Simulation summary

| crystal | system | method | remark | desorption energy of the gas-phase product [eV] |
|---|---|---|---|---|
| α-quartz SiO2(10-10) with 7.6 vicinal silanols per nm² | etch step (*O)3Si(OH) + HF(g) + NH3(g) → (*O)2SiF(OH) + *OH + NH3(g) (HF breaking the Si-O back bond, with NH3 as the proton's relay), A$_{cell}$ = 1.31 nm² | rev-vdW-DF2//r2SCAN+rVV10 | not checked against measurements; a better way to the gas may need less | 0.51 |